First-principles data

* trigonal TaZr$_{2}$S$_{5}$Se (P3m1): SevenNet-l3i5 (machine-learned potential) (remark: doubtful: it includes the strain energy of another functional's geometry) E$_{f}$ -1.19 eV per atom
* monoclinic Sn$_{2}$Se$_{5}$ (C2/m): r2SCAN electron band mass 0.23 m0
* Mg3Zn2STe4 (Cm): PBEsol Debye temperature from elastic wave velocities 213.6 K
* monoclinic ordered Hf$_{0.5}$Ti$_{0.5}$SeTe (P2/m), -1% uniaxial strain along [010]: optB88-vdW V/N 27.3 Å³/atom
* orthorhombic VMnIrNi (Pmmm): PBEsol (remark: doubtful) DOS within ~0.2 eV of E$_{F}$ 0.773 states/eV per atom, mean carrier speed at the Fermi energy 3.338 10⁵ m/s, spin polarisation in the vicinity of the Fermi level 2.20 %, maximum atom-resolved spin moment 1.888 Bohr magnetons
* monoclinic Sr$_{6}$S$_{5}$ (C2/m), on the lattice of Ca6S5: LDA calculated band-gap energy 0.00 eV
* Y2B (R-3m): PBEsol V/N 24.1 Å³/atom
* tetragonal BaGa$_{2}$SiN$_{4}$ (I$\bar{4}$2m): PBEsol bulk modulus B$_{0}$ 145 GPa
* CdCN2 (I-42d), -0.75% biaxial strain in the (100) plane: PET-OMAD-S+D3(BJ) (machine-learned potential) (remark: without LO-TO splitting) highest optical phonon frequency at Γ 2079 cm-1
* rhombohedral ordered Mg$_{0.4}$Hg$_{0.2}$Zn$_{0.4}$Te (R3m): PET-OMat-S (machine-learned potential) isotropic shear modulus μ (Hill approximation) 14.54 GPa, VRH-averaged elastic modulus E 38.50 GPa, elastic stiffness c11 58.63 GPa, elastic stiffness c12 26.30 GPa, elastic stiffness c13 22.42 GPa, elastic stiffness c33 68.24 GPa
* orthorhombic TaPt (Pmma), +2% uniaxial strain along [001]: OFR2 V/N 16.2 Å³/atom
* tetragonal CaY$_{2}$InN (P4/mmm): r2SCAN V/N 22.6 Å³/atom
* RbKCa2Sb2 (P4mm): PET-OMat-S (machine-learned potential) (remark: without LO-TO splitting) highest optical phonon frequency at Γ 191 cm-1
* tetragonal LaYO$_{2}$Te (I4mm): HSE06 V/N 20.6 Å³/atom
* tetragonal LaNbO$_{4}$, +1.6% biaxial strain in the (001) plane, other dimensions held: MACE-MPA-0 (machine-learned potential) total energy per atom referenced to zero strain 6.315 meV atom⁻¹, average of the two in-plane principal stresses (tension taken as positive) 4.173 GPa
* MgCd3Hg2S6 (P3m1), +0.8% uniaxial strain along [11-20]: HSE06 calculated direct gap E$_{g}$,dir 1.337 eV, total energy per atom referenced to zero strain 0.263 meV atom⁻¹, applied uniaxial stress (σ > 0 for tension) 0.419 GPa